Computed values

With HSE06, we obtain for the Vac_O–Sr_Hf complex in m-HfO2 (charge +1, spin 1/2, on the O site with 3 Hf at a mean 2.08 Å, about C1 symmetry, nucleus: Hf with 7 O at 2.06 to 2.24 Å, 3.54 Å from the atom with the most spin) (remark: this charge is never the stable one; the isotropic part lacks core polarization) a ¹⁷⁷Hf A-tensor eigenvalue of smallest magnitude of -6.13 MHz, a hafnium-177 hyperfine interaction tensor eigenvalue with the middle absolute value of -6.20 MHz and a hafnium-177 hyperfine interaction tensor eigenvalue farthest from zero of -6.67 MHz.